Crystal & Theory & Conductivity with 10¹⁹ holes per cm³ at 300 K by AMSET [S/cm] & Mobility with 10¹⁹ holes per cm³ at 300 K by AMSET [cm²/(V s)] \\
\hline
hexagonal gallium monotelluride & AMSET without the carriers' screening of phonons (r2SCAN's bands fitted to HSE06's, with spin-orbit coupling) & 221 & 138 \\